DFT results

Compound & System & Method & Remark & ΔBE(Al 2p3/2) vs. the substrate peak [eV] \\
\hline
Al2O3 (amorphous, bare surface) & surface Al atom (bonded to 3 O, and to C and Zn of the adsorbate; level with the adsorbate-free surface's top heavy atom) beside intact adsorbed ZnEt2, coverage 0.90 per nm² & HSE06 ΔSCF on r²SCAN+rVV10 geometries & its lab check passed, but had no case like this; one small patch, and a learned potential made the glass; at best metastable, as a reacted form is lower; a bond of the surface opens & -1.24 \\